Simulation summary

compound  space group  case  method  result
B2NAs  P-4m2  -0.5% biaxial strain in the (110) plane  PBEsol  strain energy 0.698 meV/atom; direction-averaged in-plane stress σ_ip (positive for tension) -2.263 GPa
Pb2SSe  -  sheet, +0.5% biaxial strain in its plane  PET-MAD-S 1.6 (machine-learned potential)  strain energy 0.383 meV/atom; avg. in-plane σ_2D (tension > 0) 0.259 N/m
potassium trisulfide  Cmc21, No. 36  +1.5% equibiaxial strain in (001)  PET-OMAD-S (machine-learned potential)  strain energy 1.232 meV/atom; direction-averaged in-plane stress σ_ip (positive for tension) 0.521 GPa
4H-Ge  P63/mmc  -2% biaxial strain in the (0001) plane  r2SCAN  strain energy 10.83 meV/atom; direction-averaged in-plane stress σ_ip (positive for tension) -4.054 GPa